DFT results

According to DFT-LDA, orthorhombic GeSi2 (Imm2) (+0.8% isotropic strain within the (001) plane) has a lowest ω_opt(Γ) (< 0 if imaginary) of 105.1 cm-1.
According to SevenNet-l3i5+D3(BJ) (machine-learned potential), monoclinic Sc3Ga2AlN6 (Cm) has a lowest ω_opt(Γ) (< 0 if imaginary) of 71.33 cm-1.
At the PBE+D3(BJ) level, monoclinic PdBr2 (C2/c) (+1.2% shear deformation between [001] and [010]) shows a lowest ω_opt(Γ) (< 0 if imaginary) of 30.11 cm-1.
At the PET-OMat-S (machine-learned potential) level, tetragonal Li4VH4 (I4/m) (remark: not the ground state; doubtful: it relaxed to a cell whose proportions differ from the given one's by over 8%) shows a lowest ω_opt(Γ) (< 0 if imaginary) of 189.9 cm-1.
At the SevenNet-0 (machine-learned potential) level, monoclinic NaTlSb2Se4 (C2/m) ([001] axis strained uniaxially by +2%) shows a lowest ω_opt(Γ) (< 0 if imaginary) of 29.25 cm-1.
According to GFN1-xTB (tight binding), W3SnS4Se4 (Pmm2) (remark: doubtful: it relaxed to a cell whose proportions differ from the given one's by over 8%) has a lowest ω_opt(Γ) (< 0 if imaginary) of 18.88 cm-1.
According to MACE-MPA-0 (machine-learned potential), rhombohedral Mg2HfGeO6 (R3) has a lowest ω_opt(Γ) (< 0 if imaginary) of 140.1 cm-1.
At the DFT (PBE) level, orthorhombic ZnSnPAs (Pmm2) shows a lowest ω_opt(Γ) (< 0 if imaginary) of 65.85 cm-1.
At the BLYP level, cubic TiGeO4 (F-43m) (external pressure of 1.5 GPa) shows a lowest ω_opt(Γ) (< 0 if imaginary) of -106.7 cm-1.
According to MACE-MPA-0+D3(BJ) (machine-learned potential), monoclinic LaYNb2O8 (C2) has a lowest ω_opt(Γ) (< 0 if imaginary) of 116.9 cm-1.
At the MACE-MPA-0 (machine-learned potential) level, tetragonal ordered Li3OCl0.5Br0.5 (P4/mmm) ([001] axis strained uniaxially by +2.4%) shows a lowest ω_opt(Γ) (< 0 if imaginary) of 100.8 cm-1.
At the vdW-DF-cx level, fluorite MgF2 (Fm-3m) ([110] axis strained uniaxially by -1%) shows a lowest ω_opt(Γ) (< 0 if imaginary) of 287.9 cm-1.
According to GFN1-xTB (tight binding), trigonal PbSi7C8 (P3m1) (external pressure of 10 GPa) has a lowest ω_opt(Γ) (< 0 if imaginary) of 58.78 cm-1.
According to Tersoff (force field), orthorhombic ordered Si0.5Ge0.5 (Pmma) (+2.4% isotropic strain within the (100) plane) has a lowest ω_opt(Γ) (< 0 if imaginary) of 178.9 cm-1.
According to SevenNet-0 (machine-learned potential), In2GaAlSe6 (P-6m2) has a lowest ω_opt(Γ) (< 0 if imaginary) of -77.03 cm-1.
According to SevenNet-l3i5 (machine-learned potential), tetragonal ThPd2Si2 (I4/mmm) has a lowest ω_opt(Γ) (< 0 if imaginary) of 92.37 cm-1.
According to MACE-MPA-0 (machine-learned potential), D022 Pd3Ta (I4/mmm) has a lowest ω_opt(Γ) (< 0 if imaginary) of 103.2 cm-1.
At the MACE-MPA-0 (machine-learned potential) level, zinc-blende CdSe (-1% isotropic strain within the (001) plane) shows a lowest ω_opt(Γ) (< 0 if imaginary) of 146.7 cm-1.
At the DFT (PBEsol) level, rhombohedral MgAl (R-3m) ([1-100] axis strained uniaxially by -2%) shows a lowest ω_opt(Γ) (< 0 if imaginary) of 151.4 cm-1.
At the MACE-MPA-0 (machine-learned potential) level, orthorhombic NbV (Cmmm) (-2.4% isotropic strain within the (010) plane) shows a lowest ω_opt(Γ) (< 0 if imaginary) of 177.0 cm-1.
At the DFT-LDA level, orthorhombic ordered Sn0.5Ge0.5O2 (Cmmm) shows a lowest ω_opt(Γ) (< 0 if imaginary) of 127.5 cm-1.
At the DFT (PBEsol) level, antiperovskite La3InN (Pm-3m) shows a lowest ω_opt(Γ) (< 0 if imaginary) of 79.43 cm-1.
At the WC level, tetragonal In3P2Sb (I-4m2) shows a lowest ω_opt(Γ) (< 0 if imaginary) of 41.75 cm-1.
At the MACE-MPA-0 (machine-learned potential) level, a sheet of PbSe (-2% biaxial strain in its plane) shows a lowest ω_opt(Γ) (< 0 if imaginary) of 32.58 cm-1.